First-principles data

a-InGaZnO<sub>4</sub> with OH coverage of 6.9 nm⁻², surface O atom (bonded to 2 Ga, and to Zn of the adsorbate; 1.2 Å below the adsorbate-free surface's top heavy atom) beside the adsorbed product of the step O-ZnEt* + H2O → O-Zn(OH)* + C2H6 (earlier: ZnEt2 binds at O-H and loses Et as C2H6), coverage 0.86 per nm² | r2SCAN on r2SCAN+rVV10 geometries (remark: one small patch, and a learned potential made the glass; the surface is metastable, as it has a lower form; the product may have lower forms) | Bader charge of O (ground state) -1.30 e | Bader charge of O (with the core hole, counting its charge) -0.78 e
β-Ga<sub>2</sub>O<sub>3</sub> [C2/m], interstitial carbon, charge +2 | r2SCAN | Bader charge of O (mean over 2 atoms 1.3 Å from the defect's centre) -1.29 e | Bader charge of Ga (one atom 2.0 Å from the defect's centre) 1.80 e | Bader charge of O (mean over 2 atoms 2.6 Å from the defect's centre) -1.29 e | Bader charge of Ga (one atom 2.8 Å from the defect's centre, the lower in value of 2 sorts there) 1.90 e | Bader charge of Ga (mean over 2 atoms 2.8 Å from the defect's centre, the higher in value of 2 sorts there) 1.99 e | Bader charge of O (one atom 2.8 Å from the defect's centre) -1.30 e
HfO<sub>2</sub>(-111) (monoclinic, hydroxylated, 2.3 terminal OH nm⁻² + 2.3 bridging OH nm⁻²), surface O atom (bonded to Hf, and to Si of the adsorbate; 0.1 Å above the adsorbate-free surface's top heavy atom) beside reacted Si(nPr)Cl3 (split into C3H7Cl2Si (on Hf and O) and Cl (on Hf)), coverage 0.76 per nm² | r2SCAN on r2SCAN+rVV10 geometries (remark: other products may be lower) | Bader charge of O (ground state) -1.49 e | Bader charge of O (with the core hole, counting its charge) -0.86 e
α-quartz SiO2 [P3221], Al on Si's site next to a vacancy of O, charge +1, atom: O with 3 Si at 1.77 to 1.82 Å, 1.8 Å from the defect | r2SCAN | Bader charge of O (ground state) -1.66 e | change in the Bader charge of O (from the perfect crystal) -0.04 e
ordered Hf<sub>0.5</sub>Zr<sub>0.5</sub>O<sub>2</sub> [Pc], nitrogen at the oxygen position, polar orthorhombic phase, Hf and Zr in alternate (001) planes, charge +1, on the O site with 2 Hf at 2.04 to 2.13 Å and 1 Zr at 2.17 Å | r2SCAN | Bader charge of O (one atom 2.9 Å from the defect's centre) -1.32 e | Bader charge of Zr (one atom 2.9 Å from the defect's centre) 2.67 e | Bader charge of O (mean over 3 atoms 3.1 Å from the defect's centre) -1.33 e | Bader charge of O (one atom 3.2 Å from the defect's centre) -1.34 e | Bader charge of O (one atom 3.3 Å from the defect's centre) -1.33 e | Bader charge of O (one atom 3.7 Å from the defect's centre) -1.35 e
clean amorphous Al<sub>2</sub>O<sub>3</sub>, O atom (bonded to O and Al of the surface) of adsorbed atomic O, coverage 0.90 per nm² | r2SCAN on r2SCAN+rVV10 geometries (remark: one small patch, and a learned potential made the glass) | Bader charge of O (ground state) -0.72 e
Si<sub>0.5</sub>Ge<sub>0.5</sub>(100)(2×1) surface with one hydrogen atom bonded to each end of every dimer, O atom (in O2; bonded to O, and to Ge of the surface) of reacted O3 (split into O (on Si) and O2 (on Ge and Si)), coverage 0.82 per nm² | r2SCAN on r2SCAN+rVV10 geometries (remark: one random arrangement of the alloy; other products may be lower; less sure, as electrons probably drifted into a level that the hole pulls down) | Bader charge of O (with the core hole, counting its charge) -0.34 e | adsorbate's gain of Bader electrons with the core hole (which overstates the charge transfer) 0.49
bare monoclinic ZrO2(-111), surface O atom (bonded to 2 Zr, and to Si of the adsorbate; 0.2 Å above the adsorbate-free surface's top heavy atom) beside the adsorbed product of the step SiMe3(NMe2) → SiMe3* + NMe2*, coverage 0.75 per nm² | r2SCAN on r2SCAN+rVV10 geometries (remark: the product may have lower forms) | Bader charge of O (ground state) -1.51 e | Bader charge of O (with the core hole, counting its charge) -0.90 e
clean (0001) surface of ruthenium, O atom (in C9H10O3Ru; bonded to C) of reacted tricarbonyl(2,3-dimethylbutadiene)ruthenium (split into C8H10O2Ru (on Ru) and CO (on Ru)), coverage 0.99 per nm² | r2SCAN on r2SCAN+rVV10 geometries (remark: other products may be lower; a charge-transfer final state, so the main line may lie higher) | Bader charge of O (with the core hole, counting its charge) -0.73 e | adsorbate's gain of Bader electrons with the core hole (which overstates the charge transfer) 0.90
rhombohedral LaAlO<sub>3</sub>, silicon at the aluminum position, charge +1, atom: O with 1 Si at 1.81 Å, 1 Al at 2.00 Å and 4 La at 2.54 to 2.86 Å, 1.8 Å from the defect | r2SCAN | Bader charge of O (ground state) -1.56 e | change in the Bader charge of O (from the perfect crystal) -0.01 e
cubic Sc<sub>2</sub>O<sub>3</sub> [Ia-3], missing scandium atom next to interstitial hydrogen, charge -2, on the Sc site with 6 O at 2.08 to 2.16 Å, atom: O with 1 H at 0.99 Å and 3 Sc at 2.17 to 2.23 Å, 1.0 Å from the defect | r2SCAN | Bader charge of O (ground state) -1.42 e | change in the Bader charge of O (from the perfect crystal) -0.04 e
Si(100)-(2×1), with one H on each dimer atom, O atom (in COS; bonded to C) of reacted COS (inserted into a surface Si-Si bond), coverage 0.85 per nm² | r2SCAN on r2SCAN+rVV10 geometries (remark: other products may be lower; less sure, as electrons probably drifted into a level that the hole pulls down) | Bader charge of O (with the core hole, counting its charge) -0.69 e | adsorbate's gain of Bader electrons with the core hole (which overstates the charge transfer) 0.48